Calculated properties

Within HSE06 on r2SCAN geometries, a Ga atom (bonded to 4 O; 2.48 Å from the defect) at interstitial H (charge +1; as a hydroxyl; nearest metals Ga at 2.4 Å, Zn at 2.5 Å, Ga at 2.5 Å, Ga at 2.6 Å and Zn at 3.3 Å) in amorphous Ga-Zn-O with Ga:Zn = 2:1 (remark: such values missed their lab check; a learned potential made the glass; the sign means little, as η is near 1) is found to have a quadrupole coupling C_Q of ⁷¹Ga of -11.3 MHz. Within DFT (r2SCAN), a Ga atom (bonded to 5 O; 3.38 Å from the defect) at interstitial H (charge -1; as H on metal; nearest metals Ga at 1.6 Å, Ga at 2.1 Å, In at 2.9 Å, Ga at 3.0 Å and Ga at 3.0 Å) in amorphous In-Ga-O with In:Ga = 1:5 (remark: such values missed their lab check; a learned potential made the glass; usually not the lowest form at this charge) is found to have a quadrupole coupling C_Q of ⁷¹Ga of -21.6 MHz and a field-gradient asymmetry η of 0.89. Within LAK on r2SCAN geometries, a Ga atom (bonded to 4 O; 2.40 Å from the defect) at interstitial H (charge +1; as a hydroxyl; nearest metals Ga at 2.2 Å, Ga at 2.4 Å, Ga at 2.5 Å, In at 2.9 Å and Ga at 3.3 Å) in amorphous In-Ga-O with In:Ga = 1:2 (remark: such values missed their lab check; a learned potential made the glass) is found to have a quadrupole coupling C_Q of ⁷¹Ga of 27.1 MHz. A Ga atom (with a share of the trapped electrons; neighbours O at 1.85, 1.96 and 2.06 Å; nearest metal Ga at 2.49 Å; 1.22 Å from the defect) at an O vacancy (charge 0; the missing O was bonded to 2 Ga and 2 Zn; nearest metals Ga at 1.2 Å, Ga at 1.6 Å, Zn at 2.4 Å, Zn at 2.4 Å and Zn at 3.4 Å) in amorphous Ga-Zn-O with Ga:Zn = 1:1 was studied in DFT (r2SCAN) (remark: such values missed their lab check; a learned potential made the glass; the sign means little, as η is near 1), where its quadrupole coupling C_Q of ⁷¹Ga equals 23.7 MHz and its field-gradient asymmetry η equals 0.97. Within HSE06 on r2SCAN geometries, a Ga atom (bonded to 4 O; 3.17 Å from the defect) at an O vacancy holding one H (charge -1; as H on metal; the missing O was bonded to 3 Ga; nearest metals Ga at 1.9 Å, Ga at 2.0 Å, Ga at 2.5 Å, Ga at 2.9 Å and Zn at 3.0 Å) in amorphous Ga-Zn oxide (Ga:Zn = 5:1) (remark: such values missed their lab check; a learned potential made the glass; metals trap two of the electrons; includes a lasting rearrangement of the glass; the sign means little, as η is near 1) is found to have a quadrupole coupling C_Q of ⁷¹Ga of 11.5 MHz. Within LAK on r2SCAN geometries, a Ga atom (bonded to 5 O; to 4 O without the defect; 3.80 Å from the defect) at interstitial H (charge -1; as H on metal; nearest metals Zn at 1.8 Å, In at 1.9 Å, Ga at 2.9 Å, Zn at 2.9 Å and In at 3.1 Å) in amorphous In-Ga-Zn-O (In:Ga:Zn = 1:4:1) (remark: such values missed their lab check; a learned potential made the glass; usually not the lowest form at this charge) is found to have a quadrupole coupling C_Q of ⁷¹Ga of 21.8 MHz. A Ga atom (bonded to 5 O at 1.84 to 2.13 Å) in amorphous In-Ga-Zn-O (In:Ga:Zn = 2:3:1) (quenched structure 6, no defects) was studied in r2SCAN with semicore states (remark: such values missed their lab check; a learned potential made the glass), where its quadrupole coupling C_Q of ⁷¹Ga equals 10.2 MHz.